First-principles data

formula & space group & case & functional & remark & result \\
\hline
tungsten disilicide & No. 139 & vacancy-mediated migration of Cu, replacing tungsten, with a tungsten-site vacancy as its partner & DFT-r2SCAN & - & Bader charge of Cu (in the lowest state) 0.03 e; magnetic moment of Cu (in the lowest state) 0.0 μB; relaxation volume (in the lowest state) -2.6 Å³; shortest Cu-Si distance (in the lowest state) 2.51 Å; shortest Cu-W distance (in the lowest state) 3.09 Å \\
β-LiAl & Fd-3m & - & RPBE + Boltzmann transport with electron-phonon scattering & the same calculation in r2SCAN missed its lab check & phonon-limited resistivity at 295 K 35.4 μΩ cm; electron mean free path at 295 K, as ρλ over the phonon-limited resistivity 9.04 nm \\
bare W(110) & - & MoCl5 adsorbed on a full inhibitor layer of butylphosphonic acid (bound by BuPO3H2 → PC4H10O3* + ½ H2; 5.4 per nm²), less one molecule per cell,, 1.48 nm² cell & optB88-vdW//r2SCAN+rVV10 & not checked against measurements; the adsorbed precursor is ionized, so this holds only at about one per cell; the reference layer relaxed to a lower form & molecular adsorption energy (negative if bound) -2.43 eV \\
amorphous InGaZnO_x (In/Ga/Zn molar ratio 5/1/6) & - & O atom (bonded to 4 Zn; 3.10 Å from the defect) at an O vacancy holding one H (charge +1; as H on metal; the missing O was bonded to 2 In and 2 Zn; nearest metals Zn at 1.9 Å, In at 2.0 Å, In at 2.2 Å, Zn at 2.4 Å and Zn at 3.0 Å) & LAK on r2SCAN geometries & such values missed their lab check; a learned potential made the glass & quadrupole coupling C_Q of ¹⁷O -1.50 MHz \\
adsorbed TaF$_5$ on bare Ir(111) & - & non-dissociative adsorption, θ = 0.98 nm⁻² & vdW-DF2 & the same calculation in r2SCAN+rVV10 missed its lab check; counts from the monomer, though the vapour can be largely dimers & adsorption energy (negative if bound) -0.35 eV \\
bare Si(001)-2×1 & - & band of the Si-H stretch of SiH bonded to two Cl and Ge (one mode per cell) at the reacting site after the step SiH2Cl2(g) → SiHCl2* + H* (at neighbouring atoms of two dimers in one row (bare Ge and bare Ge)), slab model with a cell area of 2.4 nm² & r2SCAN+rVV10 & the product may have lower forms & mean length of the stretching bonds 1.478 Å; Cartesian force constant between the bond's two atoms (along the bond) 17.4 eV/Å² \\
pristine Mo(110) & - & reaction EtI → C2H5* + I* (EtI = iodoethane), 1.12 nm² periodic slab model & r2SCAN+rVV10 & not checked against measurements & reaction energy (from the separated reactants to the adsorbed products) -3.74 eV \\
pristine Ru(0001) & - & H2O adsorbed on a full inhibitor layer of ethanethiol (bound by EtSH → C2H5S* + ½ H2; 6.3 per nm²), 1.57 nm² periodic slab model & r2SCAN+rVV10 & - & shortest distance from the molecule's H to the surface's S 2.32 Å; net Bader charge of the adsorbed molecule -0.07 e \\
β-gallium oxide & No. 12 & Te on the O site, O sublattice position coordinated by 3 Ga atoms, mean separation 1.91 Å, total spin magnetization 0 μB (charge state +6), 1 μB (charge state +5), metastable state of the +6 defect & DD-r2SCAN & it has rearranged away from the named sites; the same atoms are lower as another defect; one charge is never the lowest (negative U); an unsure charge correction; such values missed their lab check & vertical emission energy if radiative (electron capture at charge +6) 1.56 eV; vertical photoionization energy (electron release from charge +5) 5.40 eV \\
aqueous-phase reaction of the OH⁻ anion with the cyclic silicon nitride cluster Si(NH$_2$)$_2$NH(SiH$_2$NH)$_2$ that breaks the Si–N bond of Si(NH$_2$)$_2$-NH & - & associative attack at 1 molar etchant, with 3 more water molecules included explicitly & ωB97M-V/C-PCM//B3LYP-D4 & this method missed its lab check; the change with temperature is unreliable; ωB97M-V's Si-N barriers are far below those from measured etch rates & log10 of the Eyring rate per bond in s⁻¹ (80 °C, 1 mol/L of etchant) -2.3 \\
perovskite cell of 4 SrTiO$_3$ units with co-substitution of 1 Ti by Zn and 2 Sr by La & - & lowest-energy configuration found, zero stress, space group P1, pseudocubic axes with a ≤ b ≤ c & DFT-PBEsol & not checked against measurements; omits the quantum motion that keeps real SrTiO3 non-polar; includes local shifts around the defects & mean polar displacement of Ti along a 0.010 Å; mean polar displacement of Ti along b 0.073 Å; mean polar displacement of Ti along c 0.037 Å \\
amorphous indium gallium zinc oxide (In:Ga:Zn = 1:3:2 in atomic ratio) with interstitial hydrogen & - & model 3 (168 atoms/cell) & HSE06 + transition-state theory with r2SCAN prefactors & a learned potential made the glass; the activation energy is too high, to judge by measurements & log10 of the defect's diffusivity in cm²/s (charge +1, at 100 °C) -24.4; log10 of the defect's diffusivity in cm²/s (charge +1, at 200 °C) -19.6; log10 of the defect's diffusivity in cm²/s (charge +1, at 300 °C) -16.4; log10 of the defect's diffusivity in cm²/s (charge +1, at 400 °C) -14.2 \\
Al-substituted 3C-SiC (F-43m, 1.56% of the Si sublattice, dopant concentration 7.6×10²⁰ cm⁻³) & - & without spin-orbit coupling, periodic arrangement of neutral dopant atoms, undoped bulk r2SCAN cell dimensions & DFT-r2SCAN & the same calculation in HSE06 missed its lab check & computed change in the band gap on doping (between the host-like band edges) -0.030 eV \\
bare a-InGaZnO$_4$ surface & - & surface Zn atom (bonded to 3 O, and to N of the adsorbate; 1.5 Å below the adsorbate-free surface's top heavy atom) beside intact adsorbed HfCp(NMe2)3, surface coverage 0.86 nm⁻² & r2SCAN ΔSCF on r2SCAN+rVV10 geometries & its lab check passed, but had no case like this; one small patch, and a learned potential made the glass; its calibration, in a metal, may not carry over & core-level Zn 2p3/2 binding energy (from the vacuum level of the adsorbate-free surface, calibrated to one measured line) 1027.15 eV \\
wurtzite AlN with Mg on 8.33% of the cation sites and Si on 8.33% of the cation sites & - & (0001) film at -2% biaxial strain, one quasi-random Al40Mg4Si4N48 cell & r2SCAN+rVV10 & not checked against measurements & static permittivity perpendicular to c (at fixed strain) 7.63; static permittivity along c (at fixed strain) 8.98 \\
the gas-phase ion-pair formation e⁻ + CoF(CO)3 → CoF(CO)2⁻ + CO⁺ + e⁻ & - & - & r2SCAN-D4//ωB97X-D3(BJ) & not checked against measurements; a ground state's spin is unsure & thermochemical threshold energy at 0 K 12.95 eV \\